Calculated properties

crystal; symmetry; case; theory; remark; result
Y₃Ag₂In(110); P4/mmm, #123; 10.2 Å film; DFT (PBEsol); -; DOS within ~0.2 eV of E_F 0.955 states/eV per atom
VNi₅; -; (110) slab, about 9 Å thick ({311} on the underlying cubic axes); DFT (r2SCAN); -; DOS within ~0.2 eV of E_F 0.996 states/eV per atom
NiAsS; Pca21; (010) surface, 16.8 Å film; hybrid DFT (HSE06); -; DOS within ~0.2 eV of E_F 0.419 states/eV per atom
RhPd; -; (0001) slab, about 9 Å thick ({0001} on the underlying hexagonal axes), with Ni for the outermost Pd; rVV10; -; "DOS within ~0.2 eV of E_F 2.148 states/eV per atom; spin polarization P close to the Fermi level -26.94 %; maximum local spin moment 0.786 μB"
B2 GdAl(110); Pm-3m, #221; 5.1 Å film; hybrid DFT (HSE06); -; "DOS within ~0.2 eV of E_F 0.580 states/eV per atom; spin polarization P close to the Fermi level 12.38 %; maximum local spin moment 7.073 μB"
La2RhAs2; P63/mmc; (11-20) surface, 4.2 Å film; DFT (r2SCAN); -; DOS within ~0.2 eV of E_F 0.736 states/eV per atom
CrCo₃; -; (0001) slab, about 8 Å thick; DFT (r2SCAN); doubtful: the cells may be in different spin or electronic states, so their differences needn't come from the stated change; "DOS within ~0.2 eV of E_F 0.903 states/eV per atom; spin polarization P close to the Fermi level -39.99 %; maximum local spin moment 2.663 μB"
ThSi2-type YSi₂(110); I4₁/amd, #141; 8.3 Å film; DFT (PBEsol); -; DOS within ~0.2 eV of E_F 0.442 states/eV per atom